[r2SCAN] In-Ga-O in the amorphous phase (In:Ga at. ratio 1:2), Ga atom (bonded to 4 O; 2.60 Å from the defect) at interstitial H (charge +1; as a hydroxyl; nearest metals Ga at 2.6 Å, Ga at 2.6 Å, Ga at 2.7 Å, Ga at 3.1 Å and In at 3.3 Å) (remark: such values missed their lab check; a learned potential made the glass; includes a lasting rearrangement of the glass): quadrupole coupling C_Q of ⁷¹Ga = -28.1 MHz, field-gradient asymmetry η = 0.64
[HSE06 on r²SCAN geometries] Ga-Zn-O in the amorphous phase (Ga:Zn at. ratio 5:1), Ga atom (bonded to 4 O; to 5 O without the defect; 2.35 Å from the defect) at an O vacancy (charge 0; the missing O was bonded to 3 Ga; nearest metals Ga at 1.5 Å, Ga at 1.5 Å, Ga at 2.4 Å, Ga at 2.9 Å and Ga at 3.3 Å) (remark: such values missed their lab check; a learned potential made the glass): quadrupole coupling C_Q of ⁷¹Ga = 27.1 MHz
[LAK on r²SCAN geometries] non-crystalline In–Ga–Zn oxide with [In]:[Ga]:[Zn] = 3:2:1, Ga atom (bonded to 4 O; 3.76 Å from the defect) at an O vacancy with one H 2.0 Å away (charge -1; as H on metal; the missing O was bonded to 3 In and 1 Ga; the metals nearest to the vacant site are Ga at 1.8 Å, In at 1.8 Å, In at 2.2 Å, In at 2.4 Å and Ga at 3.8 Å) (remark: such values missed their lab check; a learned potential made the glass; it may ionize in a larger cell; metals trap two of the electrons, and in HSE06 such forms are almost never as stable as charge +1): quadrupole coupling C_Q of ⁷¹Ga = -22.4 MHz
[r2SCAN] In-Ga-O in the amorphous phase (In:Ga at. ratio 1:5), Ga atom (bonded to 4 O; 3.00 Å from the defect) at interstitial H (charge +1; as a hydroxyl; nearest metals Ga at 2.3 Å, Ga at 2.5 Å, In at 2.5 Å, Ga at 2.6 Å and Ga at 3.0 Å) (remark: such values missed their lab check; a learned potential made the glass): quadrupole coupling C_Q of ⁷¹Ga = 17.3 MHz, field-gradient asymmetry η = 0.15
[r2SCAN] amorphous form of Ga₂O₃, Ga atom (bonded to 5 O at 1.82 to 2.15 Å), defect-free, melt-quenched sample 6 (remark: such values missed their lab check; a learned potential made the glass): quadrupole coupling C_Q of ⁷¹Ga = -21.5 MHz, field-gradient asymmetry η = 0.68
[r2SCAN] Ga-Zn-O in the amorphous phase (Ga:Zn at. ratio 1:5), Ga atom (bonded to 4 O at 1.82 to 1.87 Å), defect-free, melt-quenched sample 7 (remark: such values missed their lab check; a learned potential made the glass; the sign means little, as η is near 1): quadrupole coupling C_Q of ⁷¹Ga = 7.8 MHz, field-gradient asymmetry η = 0.97
[r2SCAN] amorphous Ga-Zn oxide (Ga:Zn = 2:1), Ga atom (with a share of the trapped electrons; neighbours O at 1.91, 1.92 and 1.94 Å; nearest metal Ga at 2.51 Å; 1.6 Å from the defect) at an O vacancy (charge 0; the missing O was bonded to 2 Ga and 1 Zn; nearest metals Ga at 1.5 Å, Ga at 1.6 Å, Zn at 3.3 Å, Ga at 3.3 Å and Ga at 3.5 Å) (remark: such values missed their lab check; a learned potential made the glass): quadrupole coupling C_Q of ⁷¹Ga = -18.1 MHz, field-gradient asymmetry η = 0.28
[LAK on r²SCAN geometries] non-crystalline In–Ga–Zn oxide with [In]:[Ga]:[Zn] = 2:3:1, Ga atom (bonded to 4 O; to 5 O without the defect; 2.51 Å from the defect) at an O vacancy (charge 0; the missing O was bonded to 3 In and 1 Ga; nearest metals In at 1.7 Å, In at 2.3 Å, Ga at 2.5 Å, Ga at 2.8 Å and In at 2.8 Å) (remark: such values missed their lab check; a learned potential made the glass): quadrupole coupling C_Q of ⁷¹Ga = 10.5 MHz